Within PBEsol, a thin film exposing the (10$\bar{1}$0) face of ScPd$_2$Sn (slab thickness of about 12 Å, indexed in the ordered cell, Pd atoms nearest the surface replaced with Pt) is found to have a D(E) averaged from about 0.2 eV below to about 0.2 eV above E$_F$ of 0.668 states/eV per atom.
The (100) facet of ThPd$_2$Ge$_2$ (I4/mmm, no. 139) (thickness t = 8.5 Å) was studied in MS-PBEl, where its D(E) averaged from about 0.2 eV below to about 0.2 eV above E$_F$ equals 0.732 states/eV per atom.
The (100) facet of Ir$_2$CoZn (I$\bar{4}$m2, no. 119) (thickness t = 7.4 Å) was studied in HSE12s, where its D(E) averaged from about 0.2 eV below to about 0.2 eV above E$_F$ equals 0.378 states/eV per atom, its degree of spin polarisation around E$_F$ equals -13.66 % and its maximum atom-resolved spin moment equals 2.633 μB.
The (10$\bar{1}$0) facet of Sc$_4$Rh$_2$AuCu (R$\bar{3}$m, no. 166) (thickness t = 4.0 Å) was studied in r2SCAN, where its D(E) averaged from about 0.2 eV below to about 0.2 eV above E$_F$ equals 0.773 states/eV per atom.